DD-PBE0 predicts that an interstitial O2 molecule in amorphous In-Ga oxide (In:Ga = 1:1) (remark: a learned potential made the glass; not checked against measurements; only 4 of 8 sites gave a value; it may sooner change its charge at most sites; a lower hop is often missed; one hop doesn't show how mobile it is; the sites that gave a value needn't be typical) has a SD of the minimum one-step O2 hopping barrier across sites bordering voids (charge state 0) of 0.55 eV.